DFT results

## adsorbed BH₂OC(CH₃)(CHC(CH₃)(O)) on Mo(110)
detailed balance with unit sticking on rev-vdW-DF2 results
remark: this method missed its lab check on binding energies
base-10 logarithm of the desorption rate constant in s⁻¹ at 200 °C: -17.3
base-10 logarithm of the desorption rate constant in s⁻¹ at 300 °C: -10.8
base-10 logarithm of the desorption rate constant in s⁻¹ at 400 °C: -6.3